First-principles data

r²SCAN+D4 gives Nb$_{2}$I$_{5}$Br$_{3}$ in No. 1 a cell volume per atom of 34.9 Å³/atom.
r²SCAN+rVV10 gives TlMgAlBr$_{7}$ in No. 147 a cell volume per atom of 30.3 Å³/atom.